{"compound": "RhBiS₂", "space_group": "R3̄m", "system": "manganese replacing rhodium, 25% Mn doping", "method": "HSE", "average DOS within approximately ±0.4 eV of the Fermi level [states/eV per atom]": 0.214, "spin polarisation near the Fermi level [%]": 41.22, "maximum site-projected spin moment [μ_B]": 4.074}